interstitial O defect in the near-interface region of an amorphous HfO2/monolayer WS2 stack, 0.1 Å into the monolayer WS2 from interface 1, bonded to 1 S at charge 0, bonded to 1 H + 1 Hf at charge -2 by HISS (remark: one site in one model; a metastable level in HSE06; the same calculation in HSE06 missed its lab check) -> Et − EV (0/-1, ML WS2) 2.04 eV